Simulation summary

1. Zn2SnSiO6 (R3): PBEsol lattice parameter a 5.078 angstrom, unit-cell parameter c 13.68 angstrom, ρ 6.090 g/cc, average nearest-neighbor distance 1.875 angstrom, average bond length from Zn to its 3 closest atoms 2.005 angstrom
2. FePtNi₆ (P4/mmm): PBEsol lattice parameter a 3.551 angstrom, unit-cell parameter c 7.062 angstrom
3. Zr₂As₃P (Pm), Hf-for-Zr substitution (site 4 of 4), 25% Hf substitution: PBE lattice parameter a 6.766 angstrom, lattice constant b 3.668 angstrom, unit-cell parameter c 9.017 angstrom, average bond length at the dopant site (9 nearest neighbors) 2.824 angstrom, relative change in volume per atom -0.381 %
4. Ga₃AlN₄ (Cmm2), ε_biaxial = +1%, strain plane (110): LDA lattice parameter a 6.230 angstrom, lattice constant b 6.332 angstrom, unit-cell parameter c 4.477 angstrom